DFT results

HSE06 ΔSCF on r2SCAN+rVV10 geometries gives a surface Hf atom (bonded to 5 O, and to Cl of the adsorbate; 0.9 Å below the adsorbate-free surface's top heavy atom) beside intact adsorbed TaCl5 on bare monoclinic HfO2(001) (coverage 0.95 per nm²) (remark: its lab check passed, but had no case like this; the surface is metastable, as it has a lower form; its calibration, in a metal, may not carry over; at best metastable, as a reacted form is lower; less sure for a transition metal in a compound) a Hf 4f7/2 core ionization energy (relative to the vacuum level of the surface with no adsorbate, calibrated using one experimental peak) of 22.02 eV.